First-principles data

When Mn2CoSi [I4/mmm, no. 139] is calculated with PBEsol+DMFT, the calculated band gap is 0.00 eV.
When CuPN2 [I-42d] is calculated with HSEsol, the calculated band gap is 3.30 eV.
When Mg7Sn [P-6m2, no. 187] is calculated with HSE06, the E_f is -0.05 eV per atom.
When RhCoHgAl [F-43m] is calculated with r²SCAN (remark: doubtful: the cells may be in different spin or electronic states, so their differences needn't come from the stated change), the density of states within about 0.2 eV of the Fermi energy is 0.546 states/eV per atom, the ⟨v_F⟩ is 6.091 10⁵ m/s, the G_H is 28.44 GPa, the Young's modulus E in the Hill approximation is 80.26 GPa, the C11 is 168.5 GPa and the C12 is 141.5 GPa.
When Cs2NiF4 [I4/mmm] is calculated with HSE06, the B_0 is 30 GPa.
When FeAu9Cu2 [P4/mmm, no. 123] is calculated with PET-OMat-S (machine-learned potential) (remark: without LO-TO splitting), the maximum zone-center phonon frequency (no LO-TO splitting) is 153 cm⁻¹.
When Ca2IrNi3P4 [P-4m2, no. 115] is calculated with BLYP, the calculated band gap is 0.00 eV.
We ran HSE06 on KNbO3 [Pm-3m] (+3% uniaxial strain along [001]) and found that its calculated lowest direct band-gap energy E_dir is 3.459 eV, its optical transition energy (median) is 7.077 eV, its strain energy per atom is 12.95 meV atom⁻¹ and its uniaxial stress (+ tensile, − compressive) is 10.57 GPa.
We ran PBEsol on Ni5InCu4Bi2 [Cm] and found that its V/N is 13.7 Å³ per atom.
We ran GAM on BeTe [F-43m] (+2.4% uniaxial strain along [110]) and found that its calculated band gap is 2.04 eV. In experiments on unstrained BeTe (F-43m), the band gap is 2.8 eV.
We ran SCAN0 on La5AgSe8 [I-4, no. 82] and found that its calculated band gap is 3.12 eV.
When RbVS2O8 [C2/m] is calculated with r²SCAN, the ρ_calc is 3.140 g/cc, the average nearest-neighbor distance ⟨d_NN⟩ is 1.637 angstrom, the unit-cell parameter a is 8.258 angstrom, the unit-cell edge length b is 5.167 angstrom, the unit-cell parameter c is 8.172 angstrom and the β (conventional cell) is 94.82 °.
We ran r2SCAN+SOC on PdCuSn4 [P4/mmm, no. 123] (uniaxial ε_[001] = +1.5%, ε_⊥ = 0) and found that its density of states within about 0.2 eV of the Fermi energy is 0.324 states/eV per atom, its strain energy per atom is 1.529 meV atom⁻¹ and its uniaxial stress (+ tensile, − compressive) is 1.633 GPa.
When Mg3BeN2O [P4/mmm, no. 123] is calculated with r²SCAN, the G_H is 78.13 GPa, the Young's modulus E in the Hill approximation is 196.9 GPa, the C11 is 302.4 GPa, the C12 is 21.77 GPa and the C13 is 62.09 GPa.
When Mn2Mo3Pt2Ni3 [P4/mmm, no. 123] (-1% biaxial strain parallel to (110)) is calculated with PBEsol (remark: doubtful: a reported test of magnetic order or of stability may not show what is said of it), the net magnetization is 0.75 μ_B/atom.
We ran mTASK on C2N2S [Cmce, no. 64] and found that its hole conductivity effective mass (directional harmonic mean) is 2.243 m_e.